Computed values

| Formula | Symmetry | Case | Method | Average outward breathing displacement of the defect's nearest neighbours [Å] | Maximum change in position of a host atom [Å] |
|---|---|---|---|---|---|
| Ru2RhCo3Al6 | Pm | neutral Co-site vacancy (site 2 of 3), 36-atom cell | r2SCAN | -0.001 | 0.041 |
| In2Ga2P3As | Pm | neutral P-on-As antisite (next to 1 Ga and 3 In), 32-atom cell | HSE06 | -0.053 | 0.073 |
| Si7Ge2Sn5 | P1 | neutral Si-on-Sn antisite (site 3 of 5), 42-atom cell | r2SCAN | -0.170 | 0.192 |
| BaPtP2 | P2/m | neutral P-site vacancy, 32-atom cell | r2SCAN | -0.007 | 0.316 |
| RhZn15 | P312 | neutral Zn-site vacancy (site 2 of 5), 48-atom cell | r2SCAN | -0.058 | 0.088 |
| GaAl5As6 | P2 | neutral Al-site vacancy (site 3 of 3), 24-atom cell | r2SCAN | -0.027 | 0.085 |
| TaW2MoSe8 | P-6m2 | neutral Se vacancy (site 1 of 4), 36-atom cell | r²SCAN+rVV10 | 0.009 | 0.099 |
| In8N3P2As3 | Pm | neutral N-site vacancy (site 2 of 3), 32-atom cell | r2SCAN | 0.093 | 0.668 |
| Ta3WCo8 | P3m1 | neutral Co vacancy (site 3 of 4), 36-atom cell | PBEsol | -0.092 | 0.152 |
| ordered Ge0.5Si4.5C | Pmm2 | neutral Si-site vacancy (site 6 of 9), 48-atom cell | r2SCAN | -0.299 | 0.396 |
| cerium mononitride | Fm-3m | neutral Ce-site vacancy, 32-atom cell | PBEsol | 0.208 | 0.208 |
| In5Ga3Se4S4 | P1 | neutral S-on-Se antisite (site 3 of 4), 32-atom cell | r²SCAN+D3(BJ) | -0.029 | 0.037 |
| W3MoS3Se5 | Pm | neutral Se-on-W antisite (next to 2 S and 4 Se), 24-atom cell | r²SCAN+D3(BJ) | 0.077 | 0.153 |
| Cs2AgPbCl6 | I4/mmm | neutral Pb-site vacancy, 40-atom cell | r2SCAN | 0.229 | 0.235 |
| TiTa2VSi8 | C2 | neutral Si-site vacancy (next to 4 Si, 2 Ta, 1 Ti and 1 V), 36-atom cell | r2SCAN | -0.020 | 0.187 |
| MnCoPd6 | P4/mmm | neutral Pd-site vacancy (next to 4 Mn and 8 Pd), 32-atom cell | r2SCAN | -0.039 | 0.040 |
| ordered CdS0.625Te0.375 | Cm | neutral S-site vacancy (site 2 of 5), 32-atom cell | HSE06 | -0.068 | 0.707 |
| WTi8CrC10 | C2/m | neutral W-on-Ti antisite (site 2 of 4), 40-atom cell | r2SCAN | -0.011 | 0.018 |
| SrCu12 | C2/m | neutral Cu-site vacancy (12-fold site), 26-atom cell | r2SCAN | -0.010 | 0.219 |
| Ta6CN2 | P-3m1 | neutral Ta-site vacancy (site 2 of 3), 36-atom cell | r2SCAN | 0.035 | 0.073 |
| BaMg2Bi2 | I4/mmm | neutral Ba-site vacancy, 45-atom cell | r2SCAN | 0.001 | 0.122 |
| YAgS2 | C2/m | neutral Ag-site vacancy, 32-atom cell | r2SCAN | -0.041 | 0.256 |
| Pb2CdTe3 | Immm | neutral Te-on-Pb antisite, 30-atom cell | r2SCAN | -0.021 | 0.213 |
| La2Ni3IrSn4 | P-4m2 | neutral Sn-site vacancy (site 1 of 3), 30-atom cell | r2SCAN | 0.023 | 0.073 |
| Ag5Cu2 | I4/mmm | neutral Ag-site vacancy (site 3 of 3), 35-atom cell | r2SCAN | -0.035 | 0.039 |
| Y3Pt2Zn9 | C2/m | neutral Y-site vacancy (next to 4 Pt and 12 Zn), 28-atom cell | r2SCAN | -0.045 | 0.308 |
| LaScAl2 | Fm-3m | neutral Sc-on-La antisite, 64-atom cell | r2SCAN | -0.202 | 0.202 |
| NiAgIn4 | P4/mmm | neutral In-on-Ni antisite, 24-atom cell | r2SCAN | 0.225 | 0.225 |
| VW | Fd-3m | neutral V-on-W antisite, 32-atom cell | r2SCAN | -0.016 | 0.019 |
| BePbZn6S8 | Cm | neutral Be-on-Zn antisite (site 1 of 6), 32-atom cell | r2SCAN | -0.148 | 0.166 |
| PtNi3Zn4 | Pmmm | neutral Ni-site vacancy (next to 2 Ni, 2 Pt and 8 Zn), 32-atom cell | r2SCAN | -0.011 | 0.062 |
| Mg4IrCu3 | P4/mmm | neutral Cu-site vacancy (site 3 of 3), 32-atom cell | r2SCAN | -0.019 | 0.072 |